First-principles data

DFT-r2SCAN run on ZnTe (space group F4̄3m), undissociated screw dislocation, Burgers vector 1/2⟨110⟩, line along ⟨110⟩, core structure: shuffle set, in the middle of a six-membered ring, dipole array with cores 21 Å apart (remark: the same calculation in HSE06 missed its lab check) finished: highest occupied level relative to the bulk VBM (bulk band gap 1.8 eV) = 0.14 eV, lowest unoccupied level relative to the bulk VBM (bulk band gap 1.8 eV) = 1.62 eV
DFT-r2SCAN run on Ge (space group Fd3̄m), Shockley partial with its Burgers vector at 90° to the dislocation line, Burgers vector 1/6⟨112⟩, line along ⟨110⟩, glide plane (111), core structure: glide set, with the single-period reconstruction, dipole array with cores 20 Å apart (remark: the same calculation in HSE06 missed its lab check) finished: highest occupied level relative to the bulk VBM (bulk band gap 0.34 eV) = 0.02 eV, lowest unoccupied level relative to the bulk VBM (bulk band gap 0.34 eV) = 0.25 eV